Simulation summary

Mg3Y4Ru2(110) surface in P2/m, #10, 3.4 Å thick; HSE06; vacuum work function 3.12 eV
Nb2B3(001) surface in Cmcm, #63, 7.8 Å thick; r2SCAN; vacuum work function 4.11 eV
Pd7Au3 in C2/m, (100) surface, 14.0 Å film; optB88-vdW; vacuum work function 5.12 eV
TiTaMoRh(110) surface in F-43m, #216, 6.6 Å thick; r2SCAN; vacuum work function 4.58 eV
La2Sb(001) surface in Pnma, #62, 10.5 Å thick; r2SCAN; vacuum work function 2.66 eV
LaIrSbO(100) surface in P4/nmm, #129, 8.4 Å thick; HSEsol+SOC; vacuum work function 3.59 eV
Sc2FeSi2(010) surface in C2/m, #12, 5.9 Å thick; r2SCAN; vacuum work function 4.06 eV
ZrTiPdIn(110) surface in P4mm, #99, 8.5 Å thick; rev-vdW-DF2; vacuum work function 4.19 eV
YRh2B2C(100) surface in I4/mmm, #139, 9.4 Å thick; TM; vacuum work function 4.27 eV
K2N2Cl, (010) film, slab thickness of about 8 Å, indexed in the ordered cell, K atoms nearest the surface replaced with Cs; MS-PBEl; vacuum work function 1.07 eV
PdAuSnSb, (11-20) film, ca. 8 Å thick, outermost tin exchanged for lead; r2SCAN; vacuum work function 4.42 eV
Au3Cu(11-20) surface in R-3m, #166, 8.5 Å thick; WC; vacuum work function 4.74 eV
Li2NiO3(010) surface in C2/m, #12, 12.6 Å thick; PBEsol; vacuum work function 5.49 eV
LaFe2Si(11-20) surface in R-3m, #166, 6.1 Å thick; PBEsol; vacuum work function 3.54 eV
SrMg2Rh2(100) surface in P4/mbm, #127, 11.6 Å thick; LDA; vacuum work function 4.08 eV
Hf2Ni2Sn in P42/mnm, (100) surface, 14.0 Å film; HSE03; vacuum work function 3.80 eV